KNa2Sb (Fm-3m)
functional: DFT-r2SCAN
effective mass of electrons: 0.14 m_e

magnesium indium selenide (MgIn2Se4) (R-3m)
functional: DFT-r2SCAN
effective mass of electrons: 0.15 m_e

hexagonal GeSb4Te7 (P-3m1)
functional: r2SCAN+D4
effective mass of electrons: 0.25 m_e

NaSi2N3 (Cmc21)
functional: r2SCAN+rVV10
effective mass of electrons: 0.42 m_e

CdZnV4O12 (P-1)
functional: DFT-r2SCAN
effective mass of electrons: 2.86 m_e

YHS (P-6m2)
functional: r2SCAN+D4
effective mass of electrons: 0.31 m_e

Na2MgSnS4 (P2/m)
functional: DFT-r2SCAN
effective mass of electrons: 0.42 m_e

LuCl3 (R-3)
functional: DFT-r2SCAN
effective mass of electrons: 1.84 m_e

Na2Ge2AsP (R3m)
functional: DFT-PBE
effective mass of electrons: 0.26 m_e

Tl2PdI4 (P4/mmm)
functional: r2SCAN+rVV10
effective mass of electrons: 0.53 m_e

Sr2ZnN2 (I4/mmm)
functional: HSE06 with spin-orbit coupling where it matters
effective mass of electrons: 0.38 m_e

SrP2 (P21/c)
functional: DFT-r2SCAN
effective mass of electrons: 0.56 m_e

CaGa2N2 (R-3m)
functional: DFT-r2SCAN
effective mass of electrons: 0.21 m_e

Lu2AgCuSe4 (Pmn21)
functional: r2SCAN+D4
effective mass of electrons: 0.68 m_e

calcium monoaluminate (CaAl2O4) (P21/m)
functional: DFT-r2SCAN
effective mass of electrons: 1.42 m_e

PbSb2O6-type strontium metaantimonate
functional: DFT-r2SCAN
effective mass of electrons: 0.43 m_e

Sn2TeBr2 (R-3m)
functional: DFT-r2SCAN
effective mass of electrons: 0.28 m_e

(H3O)Ge2HBr2 (R3m)
functional: r2SCAN+rVV10
effective mass of electrons: 0.07 m_e

sodium lutetium sulfide (NaLuS2) (R-3m)
functional: DFT-r2SCAN
effective mass of electrons: 0.54 m_e

chalcopyrite silver indium disulfide
functional: DFT-r2SCAN
effective mass of electrons: 0.15 m_e

ZnGeSbP (Pna21)
functional: r2SCAN+rVV10
effective mass of electrons: 0.37 m_e

InSn2IBr4 (I4/mcm)
functional: r2SCAN+rVV10
effective mass of electrons: 0.28 m_e

InCr3Se6 (R-3)
functional: DFT-r2SCAN
effective mass of electrons: 0.97 m_e

2H-tungsten(IV) selenide
functional: DFT-r2SCAN
effective mass of electrons: 0.58 m_e